Simulation summary

CaLa2Zn9 in R-3m / r2SCAN meta-GGA / interband imaginary permittivity ε″ at 0.5 eV 107 / interband imaginary permittivity ε″ at 0.75 eV 65 / interband imaginary permittivity ε″ at 1 eV 52 / interband imaginary permittivity ε″ at 1.25 eV 34 / interband imaginary permittivity ε″ at 1.5 eV 26 / interband imaginary permittivity ε″ at 2 eV 20
La2AsS in R-3m / r2SCAN+rVV10 / interband imaginary permittivity ε″ at 3 eV 5.4 / interband imaginary permittivity ε″ at 5 eV 6.9
L11 silver antimony ditelluride / r2SCAN+rVV10 / interband imaginary permittivity ε″ at 3 eV 14 / interband imaginary permittivity ε″ at 5 eV 2.0
TbAuSn in P63mc / r2SCAN meta-GGA / interband imaginary permittivity ε″ at 3 eV 14 / interband imaginary permittivity ε″ at 5 eV 8.5
SrIrPdGa2 in I-4m2 / r2SCAN meta-GGA / interband imaginary permittivity ε″ at 0.5 eV 46 / interband imaginary permittivity ε″ at 0.75 eV 35 / interband imaginary permittivity ε″ at 1 eV 27 / interband imaginary permittivity ε″ at 1.25 eV 21 / interband imaginary permittivity ε″ at 1.5 eV 21 / interband imaginary permittivity ε″ at 2 eV 21
YNbSn in P4/nmm / r2SCAN meta-GGA / interband imaginary permittivity ε″ at 0.5 eV 17 / interband imaginary permittivity ε″ at 0.75 eV 15 / interband imaginary permittivity ε″ at 1 eV 17 / interband imaginary permittivity ε″ at 1.25 eV 21 / interband imaginary permittivity ε″ at 1.5 eV 25 / interband imaginary permittivity ε″ at 2 eV 18
Cu2Si in C2/m / r2SCAN meta-GGA / interband imaginary permittivity ε″ at 0.5 eV 44 / interband imaginary permittivity ε″ at 0.75 eV 46 / interband imaginary permittivity ε″ at 1 eV 37 / interband imaginary permittivity ε″ at 1.25 eV 36 / interband imaginary permittivity ε″ at 1.5 eV 30 / interband imaginary permittivity ε″ at 2 eV 24
Pt5TlSi in P4/mmm / r2SCAN meta-GGA / interband imaginary permittivity ε″ at 3 eV 13 / interband imaginary permittivity ε″ at 5 eV 7.7
Heusler ScPd2Al in Fm-3m / r2SCAN meta-GGA / interband imaginary permittivity ε″ at 3 eV 7.0 / interband imaginary permittivity ε″ at 5 eV 7.9
Mn2GaN in P63/mmc / r2SCAN meta-GGA / interband imaginary permittivity ε″ at 3 eV 15 / interband imaginary permittivity ε″ at 5 eV 9.0
Ru2Rh in Cm / r2SCAN meta-GGA / interband imaginary permittivity ε″ at 0.5 eV 153 / interband imaginary permittivity ε″ at 0.75 eV 94 / interband imaginary permittivity ε″ at 1 eV 64 / interband imaginary permittivity ε″ at 1.25 eV 54 / interband imaginary permittivity ε″ at 1.5 eV 52 / interband imaginary permittivity ε″ at 2 eV 51
Cu3Te2Se in Imm2 / r2SCAN meta-GGA / interband imaginary permittivity ε″ at 0.5 eV 45 / interband imaginary permittivity ε″ at 0.75 eV 27 / interband imaginary permittivity ε″ at 1 eV 12 / interband imaginary permittivity ε″ at 1.25 eV 5.3 / interband imaginary permittivity ε″ at 1.5 eV 2.9 / interband imaginary permittivity ε″ at 2 eV 1.2